Simulation summary

gaseous RuMeF, name: fluoro(methyl)ruthenium; B2GP-PLYP-D3(BJ)//ωB97X-D3(BJ) (remark: not checked against measurements); IE_ad: 8.50 eV; electron affinity (vertical): 1.73 eV
gaseous AsCl2Br, name: bromodichloroarsine; PBE0-D3(BJ)//ωB97X-D3(BJ) (remark: not checked against measurements); IE_ad: 10.02 eV; electron affinity (vertical): 0.43 eV; EA (adiabatic): 1.91 eV; VDE (anion): 3.82 eV
gaseous MoOCl(NMe2), name: chloro(dimethylamido)oxomolybdenum; CCSD(T)//ωB97X-D3(BJ) (remark: not checked against measurements; a ground state's spin is unsure); IE_ad: 7.27 eV; electron affinity (vertical): 1.19 eV; EA (adiabatic): 1.43 eV
gaseous [CuF]2, name: copper monofluoride dimer; B2GP-PLYP-D3(BJ)//ωB97X-D3(BJ) (remark: not checked against measurements); IE_ad: 8.94 eV; electron affinity (vertical): 1.93 eV; EA (adiabatic): 2.09 eV; VDE (anion): 2.31 eV
gaseous IrCl(PF3), name: chloro(trifluorophosphine)iridium; PBE0-D3(BJ)//ωB97X-D3(BJ) (remark: not checked against measurements); IE_ad: 8.79 eV; electron affinity (vertical): 2.99 eV; EA (adiabatic): 3.27 eV; VDE (anion): 3.54 eV
gaseous MoCl(CO)4, name: tetracarbonylchloromolybdenum; r²SCAN-D4//ωB97X-D3(BJ) (remark: not checked against measurements; a ground state's spin is unsure); IE_ad: 8.07 eV
gaseous BiMe, name: methylbismuth; r²SCAN-D4//ωB97X-D3(BJ); IE_ad: 7.59 eV
gaseous ZrCl, name: zirconium monochloride; PBE0-D3(BJ)//ωB97X-D3(BJ) (remark: not checked against measurements; a ground state's spin is unsure); IE_ad: 6.62 eV; electron affinity (vertical): 0.92 eV; EA (adiabatic): 0.95 eV
gaseous MoF4(NH2), name: amidotetrafluoromolybdenum; CCSD(T)//ωB97X-D3(BJ) (remark: not checked against measurements); IE_ad: 9.45 eV; electron affinity (vertical): 1.91 eV; EA (adiabatic): 2.56 eV; VDE (anion): 3.10 eV
gaseous GeF3(NHMe2), name: (dimethylamine)trifluorogermanium; ωB97M-V//ωB97X-D3(BJ) (remark: not checked against measurements); IE_ad: 6.50 eV
gaseous SiF2Br, name: bromodifluorosilyl radical; B2GP-PLYP-D3(BJ)//ωB97X-D3(BJ); IE_ad: 8.37 eV
gaseous PtF6, name: platinum hexafluoride; PBE0-D3(BJ)//ωB97X-D3(BJ) (remark: not checked against measurements); IE_ad: 13.49 eV; electron affinity (vertical): 6.47 eV; EA (adiabatic): 6.63 eV; VDE (anion): 6.88 eV
gaseous NiCl2(NHMe2), name: dichloro(dimethylamine)nickel; B2GP-PLYP-D3(BJ)//ωB97X-D3(BJ) (remark: not checked against measurements; a ground state's spin is unsure); adiabatic IP (cation fragments into a weakly bound complex): 9.42 eV
gaseous GeCl3(OiPr), name: trichloro(isopropoxy)germane; r²SCAN-D4//ωB97X-D3(BJ) (remark: not checked against measurements; the ion is at best metastable); IE_ad: 9.56 eV
gaseous AlH2(NH2), name: amidodihydridoaluminium; B2GP-PLYP-D3(BJ)//ωB97X-D3(BJ) (remark: not checked against measurements); IE_ad: 9.45 eV
gaseous RuF2Cl, name: chlorodifluororuthenium; CCSD(T)//ωB97X-D3(BJ) (remark: not checked against measurements; a ground state's spin is unsure); IE_ad: 10.27 eV
gaseous SnCl(OEt), name: chloro(ethoxo)tin; B2GP-PLYP-D3(BJ)//ωB97X-D3(BJ) (remark: not checked against measurements); IE_ad: 9.30 eV; electron affinity (vertical): 0.76 eV; EA (adiabatic): 1.01 eV; VDE (anion): 1.18 eV
gaseous PFBr2, name: dibromofluorophosphine; r²SCAN-D4//ωB97X-D3(BJ) (remark: not checked against measurements); IE_ad: 9.54 eV; EA (adiabatic): 1.64 eV; VDE (anion): 3.56 eV
gaseous CClBr2I, name: dibromochloroiodomethane; ωB97M-V//ωB97X-D3(BJ) (remark: not checked against measurements; the ion is at best metastable); adiabatic ionization energy (AIE) including structural rearrangement of the cation: 9.54 eV
gaseous PCl(NHtBu), name: (tert-butylamido)chlorophosphorus; ωB97M-V//ωB97X-D3(BJ) (remark: not checked against measurements); IE_ad: 6.48 eV
gaseous Ni(NH3), name: amminenickel; B2GP-PLYP-D3(BJ)//ωB97X-D3(BJ) (remark: not checked against measurements; a ground state's spin is unsure); IE_ad: 5.71 eV; AEA to a weakly bound anionic complex of fragments: 0.57 eV
gaseous PtI4, name: platinum tetraiodide; ωB97M-V//ωB97X-D3(BJ) (remark: not checked against measurements); adiabatic ionization energy (AIE) including structural rearrangement of the cation: 7.99 eV; EA (adiabatic): 4.59 eV
gaseous Nb(O)H2, name: dihydridooxoniobium; B2GP-PLYP-D3(BJ)//ωB97X-D3(BJ) (remark: not checked against measurements; a ground state's spin is unsure); adiabatic ionization energy (AIE) including structural rearrangement of the cation: 7.81 eV
gaseous NiCp(allyl), name: (allyl)(cyclopentadienyl)nickel; r²SCAN-D4//ωB97X-D3(BJ) (remark: not checked against measurements); adiabatic ionization energy (AIE) including structural rearrangement of the cation: 7.34 eV; EA (adiabatic): 0.18 eV